Computed values

YbPdIr (space group Imma); SevenNet-l3i5 (machine-learned potential); E_f: -0.61 eV per atom
FeCoPt2 (space group Pmmm); PET-OMat-S (machine-learned potential); G_H: 130.9 GPa; polycrystalline Young's modulus (Hill): 239.8 GPa; Poisson's ratio (Hill): -0.084; longitudinal wave velocity of the polycrystalline aggregate: 3.897 km/s; transverse elastic wave velocity in the polycrystal: 2.860 km/s; Θ_D (elastic): 389.3 K
La3Pd, (100) film, about 7 Å thick, with Ce for the outermost La; PBEsol; WF: 3.01 eV
Ba2Au3Zn4Sn (space group C222), neutral Sn_Au defect (4-fold site), 30-atom cell, from the pure elements; optPBE-vdW (remark: doubtful: it includes the strain energy of another functional's geometry); E_f: 0.36 eV
HfTa2Nb2 (space group R-3m); PBEsol; incompressibility: 172 GPa
LaAu9Bi2 (space group C2/m), Si_Bi defect, 1 in 6; r2SCAN; average DOS within approximately ±0.4 eV of the Fermi level: 0.390 states/eV per atom
InSn3(100) (space group I4/mmm), 7.0 Å film; PBEsol; WF: 4.00 eV
MnCoTe2 (space group P-4m2), sheet, 1 layer; HSE06 (remark: doubtful); WF: 4.95 eV
NbMo2SSe5 (space group Cm), nanosheet, 1 layer; vdW-DF2; average DOS within approximately ±0.2 eV of the Fermi level: 0.399 states/eV per atom
MgTiZn2(110) (space group Fm-3m), 8.9 Å film; HSE12; calculated bandgap energy: 0.00 eV
LaZn2In, (001) film, about 8 Å thick (on the ordered crystal's own axes), with Cd for the outermost In; LDA; calculated bandgap energy: 0.00 eV
Ti4AlC2S (space group P-6m2); LDA; average DOS within approximately ±0.2 eV of the Fermi level: 0.292 states/eV per atom